Relaxed structures from a DFT study of H2 adsorbed on Al/Ir-terminated IrAl(110) precovered with 11.7 H per nm²

They can include metastable forms and reference structures, such as a clean host or a free molecule. Learned potentials proposed many of the starting structures, and made any amorphous part.

A slab (Al32H14Ir32), relaxed in rev-vdW-DF2 with the first 32 atoms held:
78
Lattice="10.4141 0 0 -3.4714 9.8185 0 0 0 22.5" pbc="T T F"
Ir 0.868 1.227 6
Al 3.471 1.227 6
Ir 6.075 1.227 6
Al 8.678 1.227 6
Al 0 3.682 6
Ir 2.603 3.682 6
Al 5.207 3.682 6
Ir 7.81 3.682 6
Ir -0.868 6.136 6
Al 1.736 6.136 6
Ir 4.339 6.136 6
Al 6.943 6.136 6
Al -1.736 8.591 6
Ir 0.868 8.591 6
Al 3.471 8.591 6
Ir 6.075 8.591 6
Al 0 0 8.126
Ir 2.603 0 8.126
Al 5.207 0 8.126
Ir 7.81 0 8.126
Ir -0.868 2.455 8.126
Al 1.736 2.455 8.126
Ir 4.339 2.455 8.126
Al 6.943 2.455 8.126
Al -1.736 4.909 8.126
Ir 0.868 4.909 8.126
Al 3.471 4.909 8.126
Ir 6.075 4.909 8.126
Ir -2.603 7.364 8.126
Al 0 7.364 8.126
Ir 2.603 7.364 8.126
Al 5.207 7.364 8.126
Ir 6.073 1.229 10.205
Ir 2.602 3.683 10.205
Ir -0.87 6.138 10.205
Ir 6.073 8.593 10.205
Ir 0.874 1.223 10.272
Al 3.472 1.22 10.26
Al 8.685 1.229 10.26
Al 0 3.675 10.26
Al 5.214 3.684 10.26
Ir 7.817 3.677 10.272
Al 1.742 6.138 10.26
Ir 4.345 6.132 10.273
Al 6.943 6.13 10.26
Al -1.729 8.593 10.26
Ir 0.874 8.587 10.273
Al 3.472 8.584 10.26
Ir 4.368 2.434 12.334
Ir 0.897 4.888 12.334
Ir -2.574 7.343 12.334
Ir 4.369 9.798 12.334
Al 5.267 0.047 12.426
Ir -0.854 2.445 12.387
Al 6.919 2.382 12.426
Al 1.796 2.501 12.427
Al 3.447 4.837 12.427
Ir 6.089 4.9 12.388
Al -1.675 4.956 12.427
Al -0.024 7.291 12.427
Ir 2.617 7.354 12.388
Al 5.268 7.411 12.427
Al 6.919 9.746 12.427
Ir -0.855 9.808 12.388
H 1.794 0.572 13.671
H -0.038 1.873 13.675
H 8.738 3.024 13.673
H 6.901 4.325 13.677
H 5.267 5.481 13.673
H 3.43 6.78 13.678
H 1.795 7.936 13.673
H -0.044 9.233 13.678
H 7.641 0.119 13.938
H 4.172 2.572 13.938
H 0.701 5.027 13.938
H 7.636 7.486 13.935
H 9.952 0.115 15.874
H -3.244 9.687 16.044

A slab (Al32H14Ir32), relaxed in rev-vdW-DF2 with the first 32 atoms held:
78
Lattice="10.4141 0 0 -3.4714 9.8185 0 0 0 22.5" pbc="T T F"
Ir 0.868 1.227 6
Al 3.471 1.227 6
Ir 6.075 1.227 6
Al 8.678 1.227 6
Al 0 3.682 6
Ir 2.603 3.682 6
Al 5.207 3.682 6
Ir 7.81 3.682 6
Ir -0.868 6.136 6
Al 1.736 6.136 6
Ir 4.339 6.136 6
Al 6.943 6.136 6
Al -1.736 8.591 6
Ir 0.868 8.591 6
Al 3.471 8.591 6
Ir 6.075 8.591 6
Al 0 0 8.126
Ir 2.603 0 8.126
Al 5.207 0 8.126
Ir 7.81 0 8.126
Ir -0.868 2.455 8.126
Al 1.736 2.455 8.126
Ir 4.339 2.455 8.126
Al 6.943 2.455 8.126
Al -1.736 4.909 8.126
Ir 0.868 4.909 8.126
Al 3.471 4.909 8.126
Ir 6.075 4.909 8.126
Ir -2.603 7.364 8.126
Al 0 7.364 8.126
Ir 2.603 7.364 8.126
Al 5.207 7.364 8.126
Ir 0.866 1.229 10.205
Ir 7.809 3.683 10.205
Ir 4.337 6.138 10.205
Ir 0.866 8.592 10.205
Al 3.478 1.229 10.26
Ir 6.081 1.223 10.272
Al 8.679 1.22 10.26
Al 0.007 3.684 10.26
Ir 2.61 3.677 10.273
Al 5.207 3.675 10.26
Ir -0.861 6.132 10.273
Al 1.736 6.129 10.26
Al 6.949 6.138 10.26
Al -1.735 8.584 10.26
Al 3.478 8.593 10.26
Ir 6.081 8.587 10.272
Ir -0.838 2.433 12.334
Ir 6.104 4.888 12.334
Ir 2.633 7.343 12.334
Ir -0.838 9.797 12.333
Al 0.061 0.046 12.427
Al 1.712 2.382 12.427
Ir 4.353 2.445 12.388
Al 7.003 2.501 12.426
Al 8.654 4.837 12.426
Ir 0.881 4.899 12.388
Al 3.532 4.956 12.427
Al 5.183 7.292 12.427
Ir -2.59 7.355 12.388
Al 0.06 7.411 12.427
Al 1.712 9.746 12.427
Ir 4.353 9.809 12.387
H 7.005 0.572 13.673
H 5.165 1.87 13.677
H 3.531 3.025 13.673
H 1.694 4.325 13.678
H 0.059 5.48 13.673
H -1.777 6.782 13.678
H 7.001 7.936 13.671
H 5.165 9.231 13.675
H 2.428 0.125 13.935
H 9.376 2.576 13.938
H 5.907 5.028 13.938
H 2.437 7.482 13.938
H 10.175 0.388 15.861
H -3.264 9.626 16.033

A slab (Al32H14Ir32), relaxed in rev-vdW-DF2 with the first 32 atoms held:
78
Lattice="10.4141 0 0 -3.4714 9.8185 0 0 0 22.5" pbc="T T F"
Ir 0.868 1.227 6
Al 3.471 1.227 6
Ir 6.075 1.227 6
Al 8.678 1.227 6
Al 0 3.682 6
Ir 2.603 3.682 6
Al 5.207 3.682 6
Ir 7.81 3.682 6
Ir -0.868 6.136 6
Al 1.736 6.136 6
Ir 4.339 6.136 6
Al 6.943 6.136 6
Al -1.736 8.591 6
Ir 0.868 8.591 6
Al 3.471 8.591 6
Ir 6.075 8.591 6
Al 0 0 8.126
Ir 2.603 0 8.126
Al 5.207 0 8.126
Ir 7.81 0 8.126
Ir -0.868 2.455 8.126
Al 1.736 2.455 8.126
Ir 4.339 2.455 8.126
Al 6.943 2.455 8.126
Al -1.736 4.909 8.126
Ir 0.868 4.909 8.126
Al 3.471 4.909 8.126
Ir 6.075 4.909 8.126
Ir -2.603 7.364 8.126
Al 0 7.364 8.126
Ir 2.603 7.364 8.126
Al 5.207 7.364 8.126
Ir 6.073 1.229 10.205
Ir 2.601 3.684 10.204
Ir -0.87 6.138 10.205
Ir 6.073 8.592 10.205
Ir 0.874 1.223 10.272
Al 3.472 1.22 10.26
Al 8.685 1.229 10.26
Al 0 3.675 10.26
Al 5.214 3.684 10.26
Ir 7.817 3.678 10.272
Al 1.742 6.138 10.26
Ir 4.346 6.132 10.273
Al 6.943 6.13 10.26
Al -1.729 8.593 10.26
Ir 0.874 8.587 10.273
Al 3.472 8.584 10.26
Ir 4.369 2.433 12.333
Ir 0.898 4.888 12.334
Ir -2.574 7.343 12.334
Ir 4.369 9.797 12.334
Al 5.268 0.047 12.427
Ir -0.854 2.445 12.387
Al 6.919 2.382 12.427
Al 1.797 2.501 12.427
Al 3.448 4.836 12.427
Ir 6.089 4.899 12.388
Al -1.675 4.956 12.426
Al -0.024 7.292 12.426
Ir 2.617 7.354 12.388
Al 5.268 7.41 12.427
Al 6.919 9.746 12.427
Ir -0.854 9.809 12.388
H 1.795 0.573 13.671
H -0.043 1.866 13.675
H 8.741 3.027 13.673
H 6.901 4.325 13.677
H 5.266 5.48 13.673
H 3.43 6.78 13.678
H 1.795 7.935 13.673
H -0.041 9.237 13.678
H 7.643 0.119 13.938
H 4.163 2.58 13.935
H 0.693 5.034 13.937
H 7.642 7.484 13.938
H 1.489 2.878 15.832
H 1.913 2.292 16.036

A slab (Al32H14Ir32), relaxed in rev-vdW-DF2 with the first 32 atoms held:
78
Lattice="10.4141 0 0 -3.4714 9.8185 0 0 0 22.5" pbc="T T F"
Ir 0.868 1.227 6
Al 3.471 1.227 6
Ir 6.075 1.227 6
Al 8.678 1.227 6
Al 0 3.682 6
Ir 2.603 3.682 6
Al 5.207 3.682 6
Ir 7.81 3.682 6
Ir -0.868 6.136 6
Al 1.736 6.136 6
Ir 4.339 6.136 6
Al 6.943 6.136 6
Al -1.736 8.591 6
Ir 0.868 8.591 6
Al 3.471 8.591 6
Ir 6.075 8.591 6
Al 0 0 8.126
Ir 2.603 0 8.126
Al 5.207 0 8.126
Ir 7.81 0 8.126
Ir -0.868 2.455 8.126
Al 1.736 2.455 8.126
Ir 4.339 2.455 8.126
Al 6.943 2.455 8.126
Al -1.736 4.909 8.126
Ir 0.868 4.909 8.126
Al 3.471 4.909 8.126
Ir 6.075 4.909 8.126
Ir -2.603 7.364 8.126
Al 0 7.364 8.126
Ir 2.603 7.364 8.126
Al 5.207 7.364 8.126
Ir 6.073 1.229 10.205
Ir 2.602 3.683 10.205
Ir -0.87 6.138 10.205
Ir 6.073 8.593 10.204
Ir 0.874 1.223 10.272
Al 3.472 1.22 10.26
Al 8.685 1.229 10.26
Al 0 3.675 10.26
Al 5.214 3.684 10.26
Ir 7.817 3.677 10.272
Al 1.743 6.138 10.26
Ir 4.346 6.132 10.273
Al 6.943 6.129 10.26
Al -1.729 8.593 10.26
Ir 0.874 8.586 10.273
Al 3.472 8.584 10.26
Ir 4.369 2.433 12.335
Ir 0.898 4.888 12.334
Ir -2.573 7.342 12.333
Ir 4.37 9.797 12.334
Al 5.267 0.046 12.426
Ir -0.854 2.445 12.387
Al 6.919 2.382 12.426
Al 1.796 2.501 12.427
Al 3.448 4.837 12.427
Ir 6.089 4.899 12.388
Al -1.675 4.955 12.427
Al -0.024 7.291 12.427
Ir 2.618 7.354 12.388
Al 5.268 7.41 12.427
Al 6.92 9.745 12.427
Ir -0.854 9.808 12.388
H 1.794 0.571 13.672
H -0.038 1.873 13.675
H 8.738 3.023 13.673
H 6.901 4.325 13.677
H 5.268 5.481 13.673
H 3.43 6.78 13.678
H 1.795 7.935 13.673
H -0.044 9.233 13.678
H 7.633 0.124 13.936
H 4.169 2.574 13.938
H 0.7 5.028 13.938
H 7.632 7.489 13.934
H 9.883 0.079 15.823
H -3.311 9.712 16.055

A slab (Al32H14Ir32), relaxed in rev-vdW-DF2 with the first 32 atoms held:
78
Lattice="10.4141 0 0 -3.4714 9.8185 0 0 0 22.5" pbc="T T F"
Ir 0.868 1.227 6
Al 3.471 1.227 6
Ir 6.075 1.227 6
Al 8.678 1.227 6
Al 0 3.682 6
Ir 2.603 3.682 6
Al 5.207 3.682 6
Ir 7.81 3.682 6
Ir -0.868 6.136 6
Al 1.736 6.136 6
Ir 4.339 6.136 6
Al 6.943 6.136 6
Al -1.736 8.591 6
Ir 0.868 8.591 6
Al 3.471 8.591 6
Ir 6.075 8.591 6
Al 0 0 8.126
Ir 2.603 0 8.126
Al 5.207 0 8.126
Ir 7.81 0 8.126
Ir -0.868 2.455 8.126
Al 1.736 2.455 8.126
Ir 4.339 2.455 8.126
Al 6.943 2.455 8.126
Al -1.736 4.909 8.126
Ir 0.868 4.909 8.126
Al 3.471 4.909 8.126
Ir 6.075 4.909 8.126
Ir -2.603 7.364 8.126
Al 0 7.364 8.126
Ir 2.603 7.364 8.126
Al 5.207 7.364 8.126
Ir 0.866 1.229 10.205
Ir 7.808 3.683 10.205
Ir 4.337 6.138 10.205
Ir 0.866 8.592 10.205
Al 3.478 1.229 10.26
Ir 6.081 1.223 10.272
Al 8.679 1.22 10.26
Al 0.007 3.684 10.26
Ir 2.61 3.677 10.273
Al 5.207 3.675 10.26
Ir -0.862 6.132 10.273
Al 1.736 6.129 10.26
Al 6.949 6.139 10.26
Al -1.735 8.584 10.26
Al 3.478 8.593 10.26
Ir 6.081 8.587 10.272
Ir -0.838 2.433 12.334
Ir 6.104 4.888 12.334
Ir 2.633 7.343 12.334
Ir -0.838 9.797 12.334
Al 0.061 0.046 12.427
Al 1.712 2.382 12.427
Ir 4.353 2.445 12.388
Al 7.003 2.501 12.426
Al 8.654 4.837 12.426
Ir 0.881 4.899 12.388
Al 3.532 4.956 12.427
Al 5.183 7.292 12.427
Ir -2.59 7.355 12.388
Al 0.06 7.411 12.427
Al 1.712 9.746 12.427
Ir 4.353 9.809 12.387
H 7.005 0.572 13.673
H 5.165 1.871 13.677
H 3.531 3.025 13.673
H 1.694 4.325 13.678
H 0.059 5.48 13.673
H -1.777 6.782 13.678
H 7.001 7.936 13.672
H 5.164 9.229 13.674
H 2.428 0.125 13.935
H 9.374 2.578 13.937
H 5.907 5.028 13.938
H 2.437 7.482 13.938
H 10.128 0.447 15.829
H -3.334 9.684 16.051
